Calculated properties

According to LAK on r2SCAN geometries, an O atom (bonded to 1 In, 1 Ga and 1 Zn at 1.83 to 2.17 Å) in amorphous InGaZnO4 of low density (4.75 g/cm³) (defect-free, quenched sample 7) (remark: such values missed their lab check; a learned potential made the glass) has a ¹⁷O quadrupole coupling constant (C_Q) of 3.47 MHz.